We ran r2SCAN on Ni<sub>2</sub>BiSbO<sub>8</sub> (Imm2) and found that its volume is 11.1 Å^3/atom. We ran HSE06 on Y<sub>8</sub>C<sub>3</sub>N (R-3m) and found that its volume is 22.4 Å^3/atom. When V<sub>6</sub>ZnHgN (I4/mmm) is calculated with r2SCAN, the volume is 13.0 Å^3/atom. When B<sub>8</sub>P<sub>6</sub>SbAs (Amm2) is calculated with PBEsol (remark: doubtful: it relaxed to a cell whose proportions differ from the given one's by over 8%), the volume is 12.5 Å^3/atom. When NiAs-type AlP (P6<sub>3</sub>/mmc) is calculated with r2SCAN, the volume is 15.9 Å^3/atom. When Zr<sub>3</sub>TaSe<sub>8</sub> (C2/m) is calculated with r²SCAN+D3(BJ)-ATM, the volume is 24.7 Å^3/atom. When Pd2Au2Ag3 (C2/m) is calculated with EAM (force field), the volume is 16.1 Å^3/atom. We ran HSE06 on ordered GeS<sub>0.5</sub>Te<sub>0.5</sub> (P2<sub>1</sub>/m) and found that its volume is 24.8 Å^3/atom. When KCo<sub>2</sub>Se<sub>2</sub> (I4/mmm) is calculated with HSE12s (remark: doubtful), the volume is 22.6 Å^3/atom. When Y<sub>3</sub>Ge<sub>2</sub>Si<sub>2</sub> (P-1) is calculated with r2SCAN, the volume is 21.2 Å^3/atom. We ran PBEsol on CaPdAg (Imma) and found that its volume is 19.6 Å^3/atom. When InAl4As3Sb2 (Cm) is calculated with PET-OMat-S+D3(BJ) (machine-learned potential), the volume is 26.2 Å^3/atom.